Computed values

At the r2SCAN, of the electrons alone, at long wavelengths level, Zr3Ca5F22 (space group P2_12_12) shows a refractive index n of 1.571 and a n_max − n_min of 0.032.
At the r2SCAN, of the electrons alone, at long wavelengths level, potassium tungstate (K2WO4) (space group C2/m) shows a refractive index n of 1.592 and a n_max − n_min of 0.007.
According to r2SCAN, of the electrons alone, at long wavelengths, Zr4Li6S11 (space group C2/m) has a refractive index n of 2.683 and a n_max − n_min of 0.515.
According to r2SCAN, of the electrons alone, at long wavelengths, sodium bromite (NaBrO2) (space group P2_1/c) has a refractive index n of 1.749 and a n_max − n_min of 0.326.
According to r2SCAN, of the electrons alone, AlRhO3 (space group R-3) has a refractive index n of 2.418 and a n_max − n_min of 0.064.
At the r2SCAN, of the electrons alone level, Au2GeS3 (space group Cmc2_1) shows a refractive index n of 2.568 and a n_max − n_min of 0.319.
According to r2SCAN, of the electrons alone, LuLiO2 (space group Pnma) has a refractive index n of 1.897 and a n_max − n_min of 0.113.
At the r2SCAN, of the electrons alone level, R-Nb2O5 (space group C2/m) shows a refractive index n of 2.171 and a n_max − n_min of 0.079. Experimentally, Nb2O5 (B, C2/c) has a refractive index of 2.64 (at 632.8 nm).
At the r2SCAN, of the electrons alone, at long wavelengths level, TaLi4As3 (space group Ibca) shows a refractive index n of 2.841 and a n_max − n_min of 0.089.
According to r2SCAN, of the electrons alone, at long wavelengths, cubic double perovskite barium zinc tungstate has a refractive index n of 2.137 and a n_max − n_min of 0.000.
At the r2SCAN, of the electrons alone, at long wavelengths level, bismuth tungstate (Bi2WO6) (space group Aea2) shows a refractive index n of 2.380 and a n_max − n_min of 0.046.
At the r2SCAN, of the electrons alone, at long wavelengths level, Rb2LiLaF6 (space group Fm-3m) shows a refractive index n of 1.479 and a n_max − n_min of 0.000.
At the r2SCAN, of the electrons alone, at long wavelengths level, sodium orthogermanate (Na4GeO4) (space group P-1) shows a refractive index n of 1.600 and a n_max − n_min of 0.009.
At the r2SCAN, of the electrons alone, at long wavelengths level, AuAgS (space group C2/m) shows a refractive index n of 3.019 and a n_max − n_min of 0.075.
At the r2SCAN, of the electrons alone, at long wavelengths level, WTeO6 (space group P312) shows a refractive index n of 2.359 and a n_max − n_min of 0.191.
According to r2SCAN, of the electrons alone, at long wavelengths, TaSr3LiO6 (space group R-3c) has a refractive index n of 1.920 and a n_max − n_min of 0.021.